[r²SCAN] Si(100)-(2×1), with one OH and one H on each dimer, and every OH on the same side of the row, then modified (OH replaced by F: 3.4 per nm²), recoil ejection of F from the surface, kick along the outward normal to the F atom, which has 1 F-Si bond to the surface and is outermost, 1.18 nm² cell at 0 K (remark: Bader's method divides the host's own bonds unreliably): avg. Bader charge (bonded Si neighbors, pre-kick) = 0.78 e